DFT results

diamond cubic Si, complex of germanium on a lattice site and the cobalt interstitial (Ge$_{Si}$–Co$_{i}$), charge +1, spin 1, about C2v symmetry, nucleus: Si with 3 Si at 2.35 to 2.39 Å, 1 Ge at 2.43 Å and 1 Co at 2.44 Å, 2.44 Å from the atom with the most spin, mean of 2 alike | r2SCAN on HSE06 geometries (remark: the isotropic part lacks core polarization) | ²⁹Si isotropic hf coupling (A$_{xx}$ + A$_{yy}$ + A$_{zz}$)/3: -11.4 MHz | anisotropic ²⁹Si hyperfine constant b (A∥ = a + 2b): 1.66 MHz